Computed values

At the rev-vdW-DF2//r²SCAN+rVV10 level, the reaction B2H6(g) → BH3* + BH3(g) (dissociative adsorption) at two bonded surface atoms (bare Ge and bare Ge) on otherwise H-terminated Ge(110) (A = 1.36 nm² per surface cell) (remark: r2SCAN+rVV10 missed its lab check on barriers; the products lie above the transition state; the saddle covers only part of the step) shows a barrier height referenced to the adsorbed state of 0.47 eV, a relative energy of the transition state (zero = separated reactants) of 0.22 eV and an overall barrier height, largest energy difference between any state and a later, higher one, counting desorption of 1.32 eV.
At the r²SCAN + dilute-defect thermodynamics level, Cu on the Al site in CuAl (No. 12) (4i Wyckoff site of Al, closest atom Cu at a distance of 2.43 Å, unit cell with β = 125°) (remark: not checked against measurements) shows an effective defect formation energy in the stoichiometric compound at low temperature of 0.79 eV.